Q: What does r2SCAN give for As1 Ni1 Ti2(100) (P2₁/m, monoclinic) (film 9.3 angstroms in thickness)?
A: The density of states within about 0.2 eV of the Fermi level is 0.869 states/eV per atom.

Q: What does vdW-DF2 give for a slab cut parallel to the (100) plane of Sb1 Sc5 Se5 (roughly 12 angstroms thick, using the ordered phase's crystallographic axes, outermost scandium atoms replaced by aluminum)?
A: The density of states within about 0.2 eV of the Fermi level is 0.236 states/eV per atom.

Q: What does r2SCAN give for the (10-10) surface of AuNiBi2 (P-3m1) (7.5 Å film)?
A: The density of states within about 0.2 eV of the Fermi level is 0.560 states/eV per atom.

Q: What does vdW-DF2 give for Ag1 Cu2 Ga1 Sc4(101̄0) (R3̄m, rhombohedral) (film 4.0 angstroms in thickness)?
A: The density of states within about 0.2 eV of the Fermi level is 1.192 states/eV per atom.

Task: estimate the r2SCAN+D4 result for In3 Se2(101̄1) (R3̄m, rhombohedral) (film 3.5 angstroms in thickness).
Answer: density of states within about 0.2 eV of the Fermi level 0.433 states/eV per atom

Task: estimate the LDA result for B4 V3(010) (Immm, orthorhombic) (film 6.0 angstroms in thickness).
Answer: density of states within about 0.2 eV of the Fermi level 0.739 states/eV per atom, spin polarisation near the Fermi level -2.40 % and largest spin moment on one atom 1.032 μB

Q: What does r2SCAN give for Al2 Cu1 Ru3(101̄0) (P3̄m1, trigonal) (film 14.5 angstroms in thickness)?
A: The density of states within about 0.2 eV of the Fermi level is 0.830 states/eV per atom.

Q: What does r2SCAN give for Cr4 Fe1 Nb5(101) (P4/mmm, tetragonal) (film 12.0 angstroms in thickness)?
A: The density of states within about 0.2 eV of the Fermi level is 0.823 states/eV per atom, the spin polarisation near the Fermi level is -23.03 % and the largest spin moment on one atom is 3.529 μB.

Q: What does HSE06 give for Bi1 Mg3 Y4(112̄0) (R3̄m, rhombohedral) (film 5.3 angstroms in thickness)?
A: The density of states within about 0.2 eV of the Fermi level is 0.822 states/eV per atom.

Q: What does rev-vdW-DF2 give for Ge3 Nb4 Ta1(100) (I4/mcm, tetragonal) (film 10.1 angstroms in thickness)?
A: The density of states within about 0.2 eV of the Fermi level is 0.839 states/eV per atom.

Q: What does LDA give for a slab cut parallel to the (101̄0) plane of Ca2 Ga6 Y1 (thickness ≈ 13 Å, indexed as {11-20} in the underlying hexagonal cell, Cd substituted for the outermost Ca)?
A: The density of states within about 0.2 eV of the Fermi level is 0.536 states/eV per atom.

Task: estimate the r2SCAN+SOC result for the (100) surface of Zr2PtSi2 (P4/mbm) (12.7 Å film).
Answer: density of states within about 0.2 eV of the Fermi level 0.450 states/eV per atom

Q: What does r2SCAN give for In3 Ir2 Ti1 Zr2(010) (Amm2, orthorhombic) (film 12.9 angstroms in thickness)?
A: The density of states within about 0.2 eV of the Fermi level is 0.569 states/eV per atom.

Q: What does PBEsol give for the (010) surface of HfTiSi (Pnma) (9.1 Å film)?
A: The density of states within about 0.2 eV of the Fermi level is 0.980 states/eV per atom.

Q: What does PBEsol give for Mo4 W5(101) (I4/mmm, tetragonal) (film 11.9 angstroms in thickness)?
A: The density of states within about 0.2 eV of the Fermi level is 0.781 states/eV per atom.

Q: What does PBEsol give for C4 Ta1 W2 Zr1(010) (P2₁/m, monoclinic) (film 6.2 angstroms in thickness)?
A: The density of states within about 0.2 eV of the Fermi level is 0.462 states/eV per atom.

Q: What does LDA give for Ga3 Ge2 Sc3 Zn1(101̄0) (P6̄2m, hexagonal) (film 5.9 angstroms in thickness)?
A: The density of states within about 0.2 eV of the Fermi level is 0.409 states/eV per atom.

Task: estimate the PBEsol result for Al3 Nb2 Pd1(101̄0) (P6₃/mmc, hexagonal) (film 13.5 angstroms in thickness).
Answer: density of states within about 0.2 eV of the Fermi level 0.601 states/eV per atom

Task: estimate the r2SCAN result for the (001) surface of NiCuAl (Cmcm) (9.5 Å film).
Answer: density of states within about 0.2 eV of the Fermi level 0.415 states/eV per atom

Task: estimate the r2SCAN+SOC result for Pd3 S1 (Cmcm, orthorhombic).
Answer: density of states within about 0.2 eV of the Fermi level 0.349 states/eV per atom

Task: estimate the HISS result for Cu5 Pd4(010) (Immm, orthorhombic) (film 8.0 angstroms in thickness).
Answer: density of states within about 0.2 eV of the Fermi level 0.325 states/eV per atom

Task: estimate the HSE06 result for Co2 Ga5 Sr1(100) (Immm, orthorhombic) (film 9.9 angstroms in thickness).
Answer: density of states within about 0.2 eV of the Fermi level 0.499 states/eV per atom

Task: estimate the LDA result for In4 Sn1(101) (P4/nbm, tetragonal) (film 9.2 angstroms in thickness).
Answer: density of states within about 0.2 eV of the Fermi level 0.419 states/eV per atom

Q: What does r2SCAN+rVV10 give for La3NiSi3 (Imm2)?
A: The density of states within about 0.2 eV of the Fermi level is 0.734 states/eV per atom.

Task: estimate the r2SCAN result for Nb1 Ti8 (I4/mmm, tetragonal).
Answer: density of states within about 0.2 eV of the Fermi level 1.516 states/eV per atom

Task: estimate the PBEsol result for Hf1 Rh1 Ru1 Zr1(110) (F4̄3m, cubic) (film 9.1 angstroms in thickness).
Answer: density of states within about 0.2 eV of the Fermi level 0.577 states/eV per atom

Q: What does HSE06 give for a (001) film of In6GaBi2 (about 8 Å thick (on the ordered crystal's own axes), with Mg for the outermost In)?
A: The density of states within about 0.2 eV of the Fermi level is 0.424 states/eV per atom.

Q: What does HSE06 give for Al4 Ir5 W1(101) (P4/mmm, tetragonal) (film 11.4 angstroms in thickness)?
A: The density of states within about 0.2 eV of the Fermi level is 0.267 states/eV per atom.

Q: What does LDA give for TiMo3 (Cmmm)?
A: The density of states within about 0.2 eV of the Fermi level is 0.888 states/eV per atom and the mean Fermi velocity is 4.371 10⁵ m/s.

Q: What does HSE06 give for Cu2 Pd1 Sn2(112̄0) (P6̄m2, hexagonal) (film 8.8 angstroms in thickness) (remark: doubtful)?
A: The density of states within about 0.2 eV of the Fermi level is 0.403 states/eV per atom.

Q: What does HSEsol give for In5 Ti2 Zr1(100) (I4/mmm, tetragonal) (film 4.3 angstroms in thickness)?
A: The density of states within about 0.2 eV of the Fermi level is 0.981 states/eV per atom.

Q: What does vdW-DF-C09 give for Mo1 Ni5(100) (Cmmm, orthorhombic) (film 7.1 angstroms in thickness)?
A: The density of states within about 0.2 eV of the Fermi level is 1.149 states/eV per atom.